Calculated properties

According to DFT-PBEsol, RuVSi [F-43m] has an average DOS within approximately ±0.2 eV of the Fermi level of 1.511 states/eV per atom and an average Fermi velocity of 2.262 10⁵ m/s.
At the DFT (r2SCAN) level, V6O7F5 [C2] shows an average DOS within approximately ±0.4 eV of the Fermi level of 0.285 states/eV per atom, a DOS spin polarization near E_F of 100 % and a largest on-site spin moment of 1.569 μB.